Calculated properties

ωB97M-V/SMD//B3LYP-D4 gives Si–Si bond scission in SiH2(OH)-Si(SiH3)2GeH3 (SiGe cluster model) by aqueous F⁻ (3 added explicit waters, c(etchant) = 1 mol/L, along the associative path) (remark: this method missed its lab check; the change with temperature is unreliable) a Gibbs energy barrier at 80 °C (largest rise from the reactants or any minimum reached first) of 44.5 kJ/mol and a log10 of the Eyring rate per bond in s⁻¹ (80 °C, 1 mol/L of etchant) of 6.3.
HSE06 ΔSCF on r2SCAN+rVV10 geometries predicts that a C atom (bonded to O and Mo, and to O of the surface) of intact adsorbed Mo(CO)6 on bare m-ZrO2(-111) surface (adsorption density 0.75 nm⁻²) (remark: not checked against measurements) has a core-level C 1s binding-energy shift (relative to C bonded to O and Mo in gaseous hexacarbonylmolybdenum) of -1.48 eV.
HSE06 predicts that Ir on In's site in bixbyite In2O3 (Ia-3) (on the 8a site with 6 O neighbours at a mean 2.18 Å) (remark: a lower state may be missing; spin-orbit coupling matters here, and is left out; less sure for a partly filled d or f shell; the host's gap may be too narrow) has a transition level above valence band (+3/+2) of 0.30 eV, a transition level below conduction band (+3/+2) of 2.30 eV, a transition level above valence band (+2/+1) of 1.13 eV, a transition level below conduction band (+2/+1) of 1.48 eV, a transition level above valence band (+1/0) of 2.13 eV and a transition level below conduction band (+1/0) of 0.47 eV.
PBEsol gives CaHfO3 in its perovskite form (fully relaxed, space group Pnma) (remark: not checked against measurements) a lowest zone-center optical phonon (20-atom cell, no LO-TO splitting) of 83 cm-1 and a highest zone-center optical phonon (20-atom cell, no LO-TO splitting) of 790 cm-1.
r2SCAN+rVV10 gives a 2-atom Ir cluster on Si(100)-(2×1):F with one F on each dimer atom (lowest-energy isomer located, incl. any surface reaction) (remark: this method missed its lab check; an atom lies within the surface; it reacts with the surface, and a lower structure may well be missing) a binding energy per atom against isolated adatoms (positive if bound) of 0.14 eV, an energy per atom relative to the bulk metal of 1.28 eV and a binding energy per atom against free atoms (positive if bound) of 6.30 eV.
a collision-limit estimate on ωB97M(2)//PBE0-D3(BJ) predicts that the gas-phase reaction Ti(SiCl3)Cl3 → TiCl3 + SiCl3 (remark: not checked against measurements) has a log10 of an upper bound on the high-pressure rate constant in s⁻¹ (200 °C) of -0.4, a log10 of an upper bound on the high-pressure rate constant in s⁻¹ (300 °C) of 3.2 and a log10 of an upper bound on the high-pressure rate constant in s⁻¹ (400 °C) of 5.7.
PBEsol on HSE06 geometries gives the point defect Co(i) in monoclinic hafnium dioxide (P21/c) (charge +2, spin 1/2, about Ci symmetry, nucleus: O with 1 Co at 1.89 Å and 3 Hf at 2.15 to 2.22 Å, 1.89 Å from the atom with the most spin, mean of 2 alike) an isotropic ¹⁷O hyperfine coupling a of -1.15 MHz, an axial ¹⁷O hyperfine coupling b (A∥ = a + 2b) of 1.26 MHz, a quadrupole coupling eQVzz/h of ¹⁷O of -4.19 MHz and a net spin on the atom (in its Voronoi cell) of -0.013 electrons.
ωB97M-V//r2SCAN+rVV10 predicts that the reaction [C2H3O2]* + Ru(EtCp)2 → EtCp* + [C2H3O2]Ru(EtCp)* (Ru(EtCp)2 = bis(ethylcyclopentadienyl)ruthenium) at a full inhibitor layer of acetic acid (bound by AcOH + OH* → C2H3O2* + H2O; 5.4 per nm²), less one molecule per cell, on a-Al2O3 slab with 7.2 surface OH per nm² (in-plane cell area 1.11 nm²) (remark: not checked against measurements; from a constrained structure, not a true saddle; one patch of a glass that a learned potential made; the reference layer relaxed to a lower form; the slab has a lower form) has a transition-state energy (relative to the separated reactants) of 3.51 eV and an activation barrier (from the adsorbed state) of 4.48 eV.